Computed values

At the r2SCAN meta-GGA level, the (210) surface of A15 Zr3Au in Pm-3n shows a workfunction of 3.69 eV.

According to r2SCAN meta-GGA, the (10-10) surface of Cr2GaN in P63/mmc has a workfunction of 4.15 eV.

According to r2SCAN meta-GGA, the (011) surface of RbCdGe in P21/c has a workfunction of 1.56 eV.

According to r2SCAN meta-GGA, Al₄Y₃(001) surface in No. 71 has a workfunction of 2.49 eV.

According to r2SCAN meta-GGA, Zn₁₁Mg₂(221) surface in No. 200 has a workfunction of 4.19 eV.

At the r2SCAN meta-GGA level, CrNb₄Si₃(111) surface in No. 140 shows a workfunction of 4.24 eV.

According to r2SCAN meta-GGA, the (101) surface of Fe3Ni3B2 in P21 has a workfunction of 4.56 eV.

At the r2SCAN meta-GGA level, Al₁₂Mg₁₆Th(100) surface in No. 217 shows a workfunction of 3.93 eV.